First-principles data

monoclinic strontium thiocyanate (Sr(SCN)2) [C2/c]; r²SCAN; density 2.52 g/cm³; energy above competing phases 144 meV/atom; cohesive energy 5.21 eV/atom
monoclinic Hg7Cd5 intermetallic [C2/m]; r²SCAN; theoretical band gap 0.00 eV
Sr18Co12O35 [P1]; r²SCAN (remark: the magnetic order is undecided); largest atomic moment 2.65 μB; magnetisation 0.00 T; lead of parallel spins over the best other order -107 meV per magnetic atom
AgMgInSe3 [Cm]; r2SCAN+rVV10; formation energy -0.80 eV/atom
tetragonal CaZn2Al2 intermetallic [I4/mmm]; r²SCAN; volume 19.0 Å³/atom
orthorhombic copper zinc indium sulfide CuZn2InS4 [Pmn2_1]; HSE; theoretical least direct gap 2.06 eV; theoretical band gap with spin-orbit coupling 2.06 eV
monoclinic zinc beryllium telluride ZnBe2Te3 [Cc]; r²SCAN; formation energy -0.49 eV/atom
orthorhombic ordered Mg0.5Zn0.5S [Pna2_1]; r²SCAN; density 3.02 g/cm³; energy above competing phases 23 meV/atom; cohesive energy 3.58 eV/atom
monoclinic chromium osmium nitride Cr7OsN16 [Pm]; r²SCAN; net magnetic moment 0.02 μB/atom
DyNiGa2 [Cmcm], (021) surface, no spin; r²SCAN; surface energy 1.46 J/m2
monoclinic Ni13Ga9 intermetallic [C2/m], (10-1)-oriented surface, no spin; r²SCAN; surface energy 1.77 J/m2
MgCoSi2 [Cmcm]; r²SCAN; density 4.26 g/cm³; energy above competing phases 55 meV/atom; cohesive energy 4.23 eV/atom; states at Fermi level 0.33 per eV per atom
tetragonal Ca2ZnSi2O7 [P-42_1m]; r2SCAN+rVV10; bulk modulus 103 GPa
trigonal titanium niobium tin carbide TiNb3Sn2C2 [P3m1], oxygen interstitial (O_{i}); r²SCAN; binding energy of one added O atom 2.25 eV; volume that one added O atom takes up 12.2 Å³; change of the cell's net moment with one O atom added 0.00 μB
monoclinic Sr3Ge2O7 [P2_1/c]; an optimally tuned hybrid (PBE-based); tuned share of exact exchange at short range 28.9 %; spread of the Wannier function that it's tuned on 1.11 Å²
cubic hafnium zinc nitride Hf6Zn6N [Fd-3m]; r²SCAN; formation energy -0.55 eV/atom